{"compound": "ordered In0.25Ga0.75Se", "space_group": "P3m1, trigonal", "system": "Cl-for-Se substitution (site 3 of 4), 1 in every 16 substituted", "method": "PBE+D3(BJ)", "remark": "doubtful: the moment doesn't fit the electron count, so bands are partly filled on this k-mesh", "total magnetization of the cell [Bohr magnetons]": 0.556, "max. atomic spin moment ms [Bohr magnetons]": 0.034}